Calculated properties

DFT-r2SCAN gives MgZn2-type LuOs₂ a shear modulus of 59.2 GPa, a Young's modulus of 164 GPa, a Poisson ratio of 0.39, a density of 17.8 g/cm³, a hydrostatic bulk modulus of 239 GPa and a universal anisotropy index of 0.04. r²SCAN+rVV10 gives K₂SbCl₅ (space group #14) a mean electron effective mass of 2.00 m_e. DFT-r2SCAN predicts that Rb₄KHg₃F₁₂ (space group #229) has a net spin moment (with spin-orbit coupling) of 0.96 μB per formula unit. DFT-r2SCAN gives Nb₂CAs MAX phase (space group #194) a shear modulus of 130 GPa, a Young's modulus of 325 GPa, a Poisson ratio of 0.25, a density of 7.88 g/cm³, a hydrostatic bulk modulus of 215 GPa and a universal anisotropy index of 0.29. In experiments on it, the density is 8.05 g/cm³ and the bulk modulus is 224 GPa (MAX phase). DFT-r2SCAN gives TlBaSrCa₂Cu₃O₉ (space group #6) a states at Fermi level with spin-orbit coupling of 0.16 per eV per atom. DFT-r2SCAN gives Rb₃AgCd₂F₉ (space group #164) an electrons per atom (filled shells, F 2p) of 5.8 and a band centre from the Fermi level (filled shells, F 2p) of -3.38 eV. DFT-r2SCAN gives Cu₄ZnSi (space group #63) a states at the Fermi level of 0.32 per eV per atom. r²SCAN+U shifted to the HSE06 gap gives stibivanite-2M (VSb₂O₅) a refractive index at long wavelengths of 2.08, an electronic permittivity of 4.32, a refractive index at 589 nm of 2.14, a birefringence at long wavelengths of 0.033, a birefringence at 589 nm of 0.031 and a Abbe number of 24. r²SCAN+U gives GdFeO₃ (space group #62) a largest spin moment within a sphere of 6.85 μB, a mean spin splitting in the top 1 eV of filled states of 0.014 eV, a mean spin splitting in the bottom 1 eV of empty states of 0.006 eV and a best other order less best altermagnet of 0.4 meV per magnetic atom. r²SCAN+U shifted to the HSE06 gap predicts that LiTiO₂ (space group #70) has a theoretical onset above band gap of 0.65 eV, an onset of direct absorption at 10 per μm of 1.93 eV, a direct absorption at 589 nm of 19 per μm and an efficiency of an ideal solar cell 0.5 μm thick by direct absorption of 17.2 %. r²SCAN+U predicts that Na₂NiGaO₄ (space group #10) has an other spins edge below the valence band top of 0.42 eV and an other spins edge above the conduction band bottom of 1.76 eV. DFT-HSE06 predicts that LiSr₂(CN₂)I₃ (space group #227) has a theoretical band gap of 5.27 eV. r²SCAN+U predicts that Sr₂YCu₂CoO₇ (space group #69) has an energy above hull of 12 meV/atom and a density of 5.55 g/cm³. DFT-r2SCAN gives La₁₀Sn₃As₃ (space group #189) a field gradient Vzz (Sn) of 6.21 ×10²¹ V/m², a field gradient's asymmetry (Sn) of 0.06, a field gradient Vzz (As) of 4.43 ×10²¹ V/m², a field gradient's asymmetry (As) of 0.88, a quadrupole coupling size (As) of 33.3 MHz and a highest NQR line (As) of 18.7 MHz. DFT-r2SCAN gives NbRuGe (space group #62) an interband ε2 (3 eV) of 20 and an interband ε2 (5 eV) of 11. DFT-r2SCAN gives NaPt₃O₄ (space group #223) a permittivity at 633 nm (ε1) of 4.9 and a permittivity at 633 nm (ε2) of 6.3. DFT-r2SCAN gives Na2SnTeO6 (space group P21/c) a formation energy of -1.64 eV/atom. r²SCAN+rVV10 predicts that Cs₂PaCl₆ (space group #225) has a field gradient Vzz (Cs) of 0.00 ×10²¹ V/m², a field gradient Vzz (Pa) of 0.00 ×10²¹ V/m², a field gradient Vzz (Cl) of 0.90 ×10²¹ V/m², a field gradient's asymmetry (Cl) of 0.00, a quadrupole coupling size (Cl) of 1.77 MHz and a highest NQR line (Cl) of 0.886 MHz. DFT-r2SCAN predicts that Mg₂VIr₃ (space group #65) has a unscreened plasma energy of free electrons of 1.93 eV, a least unscreened plasma energy over polarisations of 1.30 eV, a lowest plasmon of 19.00 eV, a sunlight absorbed by an opaque piece of 41 %, a daylight through a 10 nm film of 13 % and a width of hyperbolic range of 0.00 eV. DFT-r2SCAN predicts that BaZrWN₄ (space group #11) has a bulk over shear modulus of 3.79, a longitudinal sound speed of 3.95 km/s, a transverse sound speed of 1.75 km/s, a mean sound speed of 1.97 km/s, a Debye temperature of 228 K and a minimum lattice thermal conductivity of 0.62 W/(m K). DFT-r2SCAN predicts that Au2Zn3 (space group Fdd2) has a plasma frequency of 6.17 eV, a rms Fermi velocity of 9.98 ×10⁵ m/s, a resistivity times mean free path of 14.0 ×10⁻¹⁶ Ω m², a lowest plasma frequency of 5.89 eV, a highest plasma frequency of 6.58 eV and a resistivity times mean free path along best axis of 12.4 ×10⁻¹⁶ Ω m². DFT-r2SCAN predicts that NaPdGaO4 (space group Imma) has an electron mass (along c) of 0.66 m_e, an electron mass (along a) of 0.87 m_e and an electron mass (along b) of 0.92 m_e. r²SCAN shifted to the HSE06 gap gives Cs₂NaNpF₆ (space group #225) an onset of direct absorption at 10 per μm of 4.43 eV, a direct absorption at 589 nm of 0.00 per μm and an efficiency of an ideal solar cell 0.5 μm thick by direct absorption of 0.5 %. DFT-r2SCAN predicts that Sc₃RhIn₂Al₃ (space group #189) has an interband ε2 (3 eV) of 13 and an interband ε2 (5 eV) of 9.1.